compound  symmetry  case  theory  energy quantum of the softest of the three localised boron vibrations with the host held fixed [meV]  B LVM energy (middle of 3 modes, fixed host) [meV]  highest of the three localised-mode energies of boron (frozen host) [meV]
Ti₂AlN  #194  B at a vacancy trap on the N sublattice, nearest neighbors of B: 6 Ti  DFT (r2SCAN)  73  87  87